formula & space group & case & method & remark & result \\
\hline
Zr$_{3}$Cu$_{4}$Ga$_{2}$ & P$\bar{6}$2m, hexagonal & - & DFT (LDA) & - & volume 15.2 Å³ per atom \\
InNiF$_{6}$ & R$\bar{3}$, rhombohedral & uniaxial strain ε = +3% along [0001] & DFT-PBEsol & doubtful & lowest zone-center optical phonon frequency (negative if imaginary) -96.03 cm^-1 \\
Sc$_{4}$Se$_{3}$SCl$_{4}$ & Fmm2, orthorhombic & ε$_{biax}$ = +2% in the (001) plane & rVV10 & - & volume 25.3 Å³ per atom \\
La$_{3}$O$_{4}$Cl & P4/mmm, tetragonal & - & SG4 & without LO-TO splitting & top zone-centre optical mode 521 cm^-1 \\
Zr2HfN & P63/mmc & - & MS-PBEl & - & ΔH$_{f}$ -0.85 eV atom⁻¹ \\
Ba$_{3}$Se$_{2}$Te & P$\bar{3}$m1, trigonal & - & PET-OMAD-S (machine-learned potential) & - & C44 28.48 GPa; Poisson's ratio (Hill) 0.268; longitudinal wave speed c$_{L}$ in a polycrystal 3.433 km s⁻¹; polycrystalline shear wave velocity 1.932 km s⁻¹; θ$_{D}$^el 191.4 K \\
AuCuInGaTe$_{4}$ & I$\bar{4}$, tetragonal & - & DFT-PBEsol & - & ΔH$_{f}$ -0.20 eV atom⁻¹ \\
ordered TaGa$_{0.5}$Al$_{0.5}$ & C2, monoclinic & - & DFT-HSE06 & - & electronic density of states near the Fermi level (within about 0.4 eV) 0.334 states/eV per atom \\
Pt2SSe2Te & P3m1 & - & r2SCAN+rVV10 & doubtful: the gap is so narrow that the bands may be crossed or inverted & calculated smallest direct gap 0.831 eV \\
FrIn2Cl3 & I4/mmm & - & DD-PBE0 & - & calculated E$_{gap}$ 4.05 eV \\
B$_{2}$NP & R3m, rhombohedral & ε$_{biax}$ = +4.5% in the (10$\bar{1}$0) plane & DFT-PBEsol & - & volume 9.4 Å³ per atom \\
ordered W$_{0.75}$Mo$_{0.25}$ & Pm$\bar{3}$n, cubic & - & DFT-PBEsol & - & ΔH$_{f}$ 0.11 eV atom⁻¹ \\